Simulation summary

CCSD(T)//PBE0-D3(BJ) predicts that the gas-phase reaction GaEtCl2 → GaHCl2 + C2H4 (remark: not checked against measurements) has a reaction enthalpy at 298 K of 124.3 kJ/mol. r2SCAN-D4//ωB97X-D3(BJ) gives gas-phase abstraction from TiBr4 by SiH3 to form TiBr3 and SiH3Br (remark: the same calculation in ωB97M-V missed its lab check on transition metals' reaction enthalpies) a reaction enthalpy at 298 K of -41.7 kJ/mol. CCSD(T)//PBE0-D3(BJ) gives the gas-phase reaction Al(CH3CH(CH2)CH3)2(CH3) → Al(CH3CH(CH2)CH3)(CH3) + CH3CH(CH2)CH3 (remark: not checked against measurements) a reaction enthalpy at 298 K of 329.5 kJ/mol. PW6B95-D3(BJ)//ωB97X-D3(BJ) gives the oxidative addition Ni(PF3)3(g) + SiH4(g) → NiH(SiH3)(PF3)3(g) (remark: the same calculation in ωB97M-V missed its lab check on transition metals' reaction enthalpies; a species has a lower, rearranged form; a species is a high-lying triplet, not what would really form) a reaction enthalpy at 298 K of 168.0 kJ/mol. ωB97M-V//ωB97X-D3(BJ) gives the oxidative addition MoCl4(g) + H2(g) → MoH2Cl4(g) (remark: this method missed its lab check on transition metals' reaction enthalpies) a reaction enthalpy at 298 K of 163.4 kJ/mol, a Gibbs energy of reaction at 100 °C and 1 bar of 209.5 kJ/mol, a Gibbs energy of reaction at 200 °C and 1 bar of 221.8 kJ/mol, a Gibbs energy of reaction at 300 °C and 1 bar of 234.1 kJ/mol and a Gibbs energy of reaction at 400 °C and 1 bar of 246.3 kJ/mol. PW6B95-D3(BJ)//ωB97X-D3(BJ) predicts that the vapor-phase conversion of HfI4 to Hf(N(CH3)2)I3 by ligand exchange with SiH3N(CH3)2 (byproduct SiH3I) (remark: not checked against measurements) has a reaction enthalpy at 298 K of 15.7 kJ/mol. ωB97M-V//ωB97X-D3(BJ) predicts that the gas-phase reaction Al(CH3)3 + Si(NH2)(OSiH3)3 → Al(NHSi(OSiH3)3)(CH3)2 + CH4 (second reactant: a molecular model of an amino group on oxide; surface modeled: silicon oxynitride) (remark: not checked against measurements; the new group bends back onto the metal, which a surface may not allow) has a reaction enthalpy at 298 K of -119.7 kJ/mol, a Gibbs energy of reaction at 100 °C and 1 bar of -92.8 kJ/mol, a Gibbs energy of reaction at 200 °C and 1 bar of -86.0 kJ/mol, a Gibbs energy of reaction at 300 °C and 1 bar of -79.1 kJ/mol and a Gibbs energy of reaction at 400 °C and 1 bar of -72.2 kJ/mol. ωB97M-V//ωB97X-D3(BJ) predicts that the addition VOCl3(g) + SiH4(g) → VH(SiH3O)Cl3(g) (remark: not checked against measurements) has a reaction enthalpy at 298 K of 2.1 kJ/mol, a Gibbs energy of reaction at 100 °C and 1 bar of 48.3 kJ/mol, a Gibbs energy of reaction at 200 °C and 1 bar of 61.3 kJ/mol, a Gibbs energy of reaction at 300 °C and 1 bar of 74.3 kJ/mol and a Gibbs energy of reaction at 400 °C and 1 bar of 87.1 kJ/mol. PBE0-D3(BJ)//ωB97X-D3(BJ) predicts that the gas-phase reaction in which HI adds oxidatively to the acetylacetonato complex Rh(acac)(CO) to produce RhH(acac)I(CO) (acac: acetylacetonate) (remark: the same calculation in ωB97M-V missed its lab check on transition metals' reaction enthalpies) has a reaction enthalpy at 298 K of -163.1 kJ/mol. r2SCAN-D4//PBE0-D3(BJ) predicts that the gas-phase reaction Al(CH3)F2 → AlF + CH3F (remark: not checked against measurements) has a reaction enthalpy at 298 K of 354.8 kJ/mol. ωB97M-V//PBE0-D3(BJ) gives the gas-phase reaction TaCl4(NHMe) → TaHCl4 + HN=CH2 (remark: not checked against measurements) a reaction enthalpy at 298 K of 216.0 kJ/mol, a Gibbs energy of reaction at 298 K and 1 bar of 170 kJ/mol, a Gibbs energy of reaction at 500 K and 1 bar of 138 kJ/mol and a Gibbs energy of reaction at 700 K and 1 bar of 106 kJ/mol. CCSD(T)//ωB97X-D3(BJ) gives the gas-phase protolysis SiH(CH3)3 + N2H4 → Si(CH3)3(NHNH2) + H2 a reaction enthalpy at 298 K of -49.5 kJ/mol. r2SCAN+rVV10//PBE0-D3(BJ) gives the gas-phase reaction BHCl2 → BCl2 + H (remark: not checked against measurements) a reaction enthalpy at 298 K of 413.9 kJ/mol. r2SCAN+rVV10//PBE0-D3(BJ) predicts that the gas-phase reaction CH3C(CH2)NCH2 → CH3CCH2 + CH2N (remark: not checked against measurements) has a reaction enthalpy at 298 K of 327.6 kJ/mol. r2SCAN-D4//ωB97X-D3(BJ) predicts that the gas-phase reaction MoO2Br2 + Si(NH2)4 → MoO2(NHSi(NH2)3)Br + HBr (second reactant: a molecular model of an amino group; surface modeled: silicon nitride) (remark: not checked against measurements; the pair has a much lower bound form, so the molecule may stay on the site instead; the new group bends back onto the metal, which a surface may not allow) has a reaction enthalpy at 298 K of 12.0 kJ/mol. RPBE//PBE0-D3(BJ) gives the gas-phase reaction MoF5 → MoF4 + F a reaction enthalpy at 298 K of 408.1 kJ/mol. PBE0-D3(BJ) predicts that the gas-phase reaction TeHPh → Te + C6H6 (remark: not checked against measurements; spin-orbit coupling is treated only roughly) has a reaction enthalpy at 298 K of 75.0 kJ/mol and a reaction entropy at 298 K and 1 bar of 93 J/(mol K). r2SCAN-D4//PBE0-D3(BJ) predicts that the gas-phase reaction SiF3(NEtMe) → SiHF3 + MeN=CHMe (remark: not checked against measurements) has a reaction enthalpy at 298 K of 149.5 kJ/mol. PBE0-D3(BJ) predicts that the gas-phase reaction CH3CH(CH3)NH2 → CH3CHCH2 + NH3 (remark: not checked against measurements) has a reaction enthalpy at 298 K of 72.6 kJ/mol and a reaction entropy at 298 K and 1 bar of 157 J/(mol K). ωB97M-V//ωB97X-D3(BJ) predicts that the gas-phase oxidative addition RhCp + Si2H6 → Rh(SiH3)2Cp (remark: this method missed its lab check on transition metals' reaction enthalpies) has a reaction enthalpy at 298 K of -203.8 kJ/mol, a Gibbs energy of reaction at 100 °C and 1 bar of -144.2 kJ/mol, a Gibbs energy of reaction at 200 °C and 1 bar of -127.4 kJ/mol, a Gibbs energy of reaction at 300 °C and 1 bar of -110.7 kJ/mol and a Gibbs energy of reaction at 400 °C and 1 bar of -94.1 kJ/mol. ωB97M(2)//PBE0-D3(BJ) gives the gas-phase reaction GaMe2(OiPr) → GaHMe2 + Me2CO (remark: not checked against measurements) a reaction enthalpy at 298 K of 121.9 kJ/mol. ωB97M-V//PBE0-D3(BJ) gives the gas-phase reaction SiMe3(NC4H8) + H2O → SiMe2(NC4H8)(OH) + CH4 (NC4H8: pyrrolidino) a reaction enthalpy at 298 K of -110.4 kJ/mol, a Gibbs energy of reaction at 298 K and 1 bar of -108 kJ/mol, a Gibbs energy of reaction at 500 K and 1 bar of -106 kJ/mol and a Gibbs energy of reaction at 700 K and 1 bar of -104 kJ/mol. CCSD(T)//ωB97X-D3(BJ) predicts that the gas-phase addition WO2Cl2 + CH4 → W(CH3O)(OH)Cl2 (remark: not checked against measurements; strong spin-orbit coupling is left out) has a reaction enthalpy at 298 K of 239.0 kJ/mol. r2SCAN+rVV10//PBE0-D3(BJ) gives the gas-phase reaction Al(CH3)2Cp → Al(CH3) + cyclo[CH(CH3)CHCHCHCH] (remark: not checked against measurements) a reaction enthalpy at 298 K of 258.6 kJ/mol. ωB97M-V//PBE0-D3(BJ) predicts that the gas-phase reaction Si(CH3)3(OC(CH3)(CHC(CH3)(O))) → Si(CH3)3(OC(CH2)(CHC(CH3)(O))) + H (remark: not checked against measurements) has a reaction enthalpy at 298 K of 371.0 kJ/mol. rev-vdW-DF2//PBE0-D3(BJ) predicts that the gas-phase reaction cyclo[C(CH(CH3)2)CH2CH2C(CH3)CHCH] → cyclo[C(CH(CH3)2)CHCH2C(CH2)CHCH] + H2 (remark: not checked against measurements) has a reaction enthalpy at 298 K of 102.5 kJ/mol. ωB97M-V//ωB97X-D3(BJ) gives the gas-phase reaction Hf(CH3O)3Cp + cyclo[OSiH2OSiH2] → Hf(OSiH2OSiH2(cyclo[CHCHCHCHCH]))(CH3O)3 (second reactant: a molecular model of a siloxane ring of two Si; surface modeled: silica) (remark: not checked against measurements) a reaction enthalpy at 298 K of -76.4 kJ/mol, a Gibbs energy of reaction at 100 °C and 1 bar of -18.1 kJ/mol, a Gibbs energy of reaction at 200 °C and 1 bar of -0.9 kJ/mol, a Gibbs energy of reaction at 300 °C and 1 bar of 16.3 kJ/mol and a Gibbs energy of reaction at 400 °C and 1 bar of 33.5 kJ/mol. ωB97M(2)//PBE0-D3(BJ) predicts that the gas-phase reaction Mo((CH3)3CN)2Cl2 → Mo((CH3)3CN)(NH)Cl2 + CH3C(CH2)CH3 (remark: not checked against measurements) has a reaction enthalpy at 298 K of 113.7 kJ/mol. ωB97M-V//PBE0-D3(BJ) predicts that the gas-phase reaction BaCp2 + H2O → BaCp(OH) + CpH (remark: not checked against measurements) has a reaction enthalpy at 298 K of 65.6 kJ/mol, a Gibbs energy of reaction at 298 K and 1 bar of 56 kJ/mol, a Gibbs energy of reaction at 500 K and 1 bar of 48 kJ/mol and a Gibbs energy of reaction at 700 K and 1 bar of 41 kJ/mol. ωB97M-V//ωB97X-D3(BJ) gives the gas-phase ligand-exchange reaction ZrCl4 + Zn(C2H5)2 → Zr(C2H5)Cl3 + Zn(C2H5)Cl (remark: not checked against measurements) a reaction enthalpy at 298 K of 16.1 kJ/mol, a Gibbs energy of reaction at 100 °C and 1 bar of 8.2 kJ/mol, a Gibbs energy of reaction at 200 °C and 1 bar of 6.0 kJ/mol, a Gibbs energy of reaction at 300 °C and 1 bar of 3.7 kJ/mol and a Gibbs energy of reaction at 400 °C and 1 bar of 1.3 kJ/mol. ωB97M-V//PBE0-D3(BJ) gives the gas-phase reaction Ir(acac)(CO)2 → Ir(CO)2 + acac (acac: acetylacetonate) (remark: not checked against measurements; spin-orbit coupling is treated only roughly) a reaction enthalpy at 298 K of 417.6 kJ/mol. CCSD(T)//ωB97X-D3(BJ) gives the gas-phase ligand-exchange reaction SiHCl3 + Si2H6 → SiH2Cl2 + SiH3SiH2Cl (remark: not checked against measurements) a reaction enthalpy at 298 K of 8.7 kJ/mol.